Co3PtSi8 (Cmmm) | SevenNet-l3i5 (machine-learned potential) | bulk modulus: 163 GPa
rock-salt ZrN (Fm-3m), -0.8% uniaxial strain along [001] | rSCAN | density of states within about 0.2 eV of the Fermi level: 0.317 states/eV per atom | mean Fermi velocity: 10.59 10⁵ m/s | energy relative to the unstrained cell: 1.349 meV/atom | uniaxial stress, positive in tension: -4.343 GPa